DFT results

Within scalar-relativistic Hartree-Fock, an isolated neutral H–Xe atom pair (lowest electronic state found, relative to the separate atoms) (remark: not checked against measurements) is found to have an interaction energy at a separation of 1.2 Å of 8.228 eV, an interaction energy at a separation of 1.3 Å of 6.034 eV, an interaction energy at a separation of 1.4 Å of 4.522 eV, an interaction energy at a separation of 1.5 Å of 3.457 eV, an interaction energy at a separation of 1.6 Å of 2.685 eV and an interaction energy at a separation of 1.8 Å of 1.667 eV.
Within scalar-relativistic ωB97M-V, an isolated neutral Si–Tl atom pair (lowest electronic state found, relative to the separate atoms) (remark: not checked against measurements) is found to have an interaction energy at a separation of 0.6 Å of 931.1 eV, an interaction energy at a separation of 0.7 Å of 561.0 eV, an interaction energy at a separation of 0.8 Å of 348.5 eV and an interaction energy at a separation of 0.9 Å of 217.4 eV.
an isolated neutral B–W atom pair (lowest electronic state found, relative to the separate atoms) was studied in scalar-relativistic Hartree-Fock (remark: not checked against measurements), where its interaction energy at a separation of 0.15 Å equals 10802.4 eV, its interaction energy at a separation of 0.2 Å equals 5943.6 eV, its interaction energy at a separation of 0.25 Å equals 3613.3 eV, its interaction energy at a separation of 0.3 Å equals 2359.0 eV, its interaction energy at a separation of 0.35 Å equals 1603.1 eV and its interaction energy at a separation of 0.4 Å equals 1116.4 eV.
an isolated pair of neutral Sr and Cs atoms (lowest electronic state found, relative to the separate atoms) was studied in scalar-relativistic CCSD(T) (remark: not checked against measurements), where its interaction energy at a separation of 0.4 Å equals 5599.0 eV, its interaction energy at a separation of 0.45 Å equals 4004.4 eV, its interaction energy at a separation of 0.5 Å equals 2976.7 eV, its interaction energy at a separation of 0.7 Å equals 1033.5 eV, its interaction energy at a separation of 0.8 Å equals 632.6 eV and its interaction energy at a separation of 0.9 Å equals 410.6 eV.
Within scalar-relativistic MP2, an isolated neutral He–Br atom pair (lowest electronic state found, relative to the separate atoms) (remark: not checked against measurements) is found to have an interaction energy at a separation of 0.7 Å of 61.99 eV, an interaction energy at a separation of 0.8 Å of 38.39 eV, an interaction energy at a separation of 0.9 Å of 25.06 eV, an interaction energy at a separation of 1 Å of 17.24 eV, an interaction energy at a separation of 1.1 Å of 12.04 eV and an interaction energy at a separation of 1.2 Å of 8.506 eV.
an isolated neutral As–Br atom pair (lowest electronic state found, relative to the separate atoms) was studied in scalar-relativistic ωB97M-V (remark: not checked against measurements), where its interaction energy at a separation of 1.2 Å equals 58.29 eV, its interaction energy at a separation of 1.3 Å equals 37.70 eV, its interaction energy at a separation of 1.4 Å equals 23.72 eV, its interaction energy at a separation of 1.5 Å equals 14.27 eV, its interaction energy at a separation of 1.6 Å equals 7.940 eV and its interaction energy at a separation of 1.8 Å equals 1.019 eV.
an isolated neutral He–Sc atom pair (lowest electronic state found, relative to the separate atoms) was studied in scalar-relativistic CCSD(T) (remark: not checked against measurements), where its interaction energy at a separation of 1.2 Å equals 7.306 eV, its interaction energy at a separation of 1.3 Å equals 4.883 eV, its interaction energy at a separation of 1.4 Å equals 3.294 eV, its interaction energy at a separation of 1.5 Å equals 2.267 eV, its interaction energy at a separation of 1.6 Å equals 1.612 eV and its interaction energy at a separation of 1.8 Å equals 0.927 eV.
Within scalar-relativistic ωB97M-V, an isolated pair of neutral Mo and In atoms (lowest electronic state found, relative to the separate atoms) (remark: not checked against measurements) is found to have an interaction energy at a separation of 2.4 Å of -0.158 eV and an interaction energy at a separation of 2.6 Å of -0.866 eV.
Within scalar-relativistic ωB97M-V, an isolated neutral B–S atom pair (lowest electronic state found, relative to the separate atoms) (remark: not checked against measurements) is found to have an interaction energy at a separation of 0.3 Å of 881.4 eV, an interaction energy at a separation of 0.35 Å of 614.8 eV, an interaction energy at a separation of 0.4 Å of 438.2 eV, an interaction energy at a separation of 0.45 Å of 319.4 eV, an interaction energy at a separation of 0.5 Å of 238.4 eV and an interaction energy at a separation of 0.6 Å of 142.2 eV.
an isolated neutral Si–Ti atom pair (lowest electronic state found, relative to the separate atoms) was studied in scalar-relativistic r²SCAN (remark: not checked against measurements; r2SCAN's free Ti atom has a configuration that isn't the lowest in CCSD(T)), where its interaction energy at a separation of 1.4 Å equals 10.50 eV, its interaction energy at a separation of 1.5 Å equals 6.121 eV, its interaction energy at a separation of 1.6 Å equals 3.108 eV, its interaction energy at a separation of 1.8 Å equals -0.235 eV and its interaction energy at a separation of 2 Å equals -1.515 eV.
an isolated neutral Br–Rh atom pair (lowest electronic state found, relative to the separate atoms) was studied in scalar-relativistic r²SCAN (remark: not checked against measurements), where its interaction energy at a separation of 0.9 Å equals 288.9 eV, its interaction energy at a separation of 1 Å equals 178.8 eV, its interaction energy at a separation of 1.1 Å equals 110.3 eV, its interaction energy at a separation of 1.2 Å equals 67.97 eV, its interaction energy at a separation of 1.3 Å equals 41.69 eV and its interaction energy at a separation of 1.4 Å equals 25.15 eV.
an isolated neutral Ne–Ti atom pair (lowest electronic state found, relative to the separate atoms) was studied in scalar-relativistic MP2 (remark: not checked against measurements), where its interaction energy at a separation of 0.4 Å equals 984.2 eV, its interaction energy at a separation of 0.45 Å equals 713.3 eV, its interaction energy at a separation of 0.5 Å equals 515.4 eV, its interaction energy at a separation of 0.6 Å equals 281.1 eV, its interaction energy at a separation of 0.7 Å equals 165.3 eV and its interaction energy at a separation of 0.8 Å equals 104.4 eV.